DFT results

| formula | functional | remark | bond dissociation energy D_0 [eV] |
|---|---|---|---|
| gas-phase dissociation YH(vinyl)2 → YH(vinyl) + C2H3 | r2SCAN-D4//ωB97X-D3(BJ) | not checked against measurements | 3.31 |
| the gas-phase dissociation Mo(SiMe3)F5 → Mo(SiMe3)F4 + F | PBE0-D3(BJ)//ωB97X-D3(BJ) | not checked against measurements; the neutral has a lower form | 3.56 |
| gas-phase dissociation SiCpMe → SiCp + CH3 | r2SCAN-D4//ωB97X-D3(BJ) | not checked against measurements | 2.69 |
| dissociation of gaseous WCl4(OH) into WCl4 and OH | B2GP-PLYP-D3(BJ)//ωB97X-D3(BJ) | not checked against measurements | 3.60 |